Simulation summary

1. ordered Zr$_{3.5}$Ti$_{0.5}$CN [Imm2]: LAK (remark: doubtful: it includes the strain energy of another functional's geometry) energy of mixing from Zr4CN and Ti4CN in the Cmmm structure 29.49 meV/atom